Simulation summary

tetragonal RuIr3 [No. 139], iridium-site iron (site 2 of 2), 1 in 24
functional: HSE03
DOS within ~0.4 eV of EF: 0.686 states/eV per atom
spin polarisation near the Fermi level: -1.83 %
largest atomic spin magnetic moment: 3.599 Bohr magnetons

monoclinic GeSbSe [No. 12], sheet, 1 layer
functional: MACE-MPA-0+D3(BJ) (machine-learned potential)
E_f: 0.05 eV per atom

L12 Mn3Pt [No. 221], platinum-site tin, 25% Sn
functional: WC
DOS within ~0.4 eV of EF: 1.126 states/eV per atom
spin polarisation near the Fermi level: -28.41 %
net magnetic moment of the simulation cell (spin only): 43.62 Bohr magnetons
largest atomic spin magnetic moment: 3.519 Bohr magnetons

cubic AgCuAl6 [No. 225], neutral silver vacancy defect, 32-atom cell
functional: TM
remark: doubtful
DOS within ~0.4 eV of EF: 0.388 states/eV per atom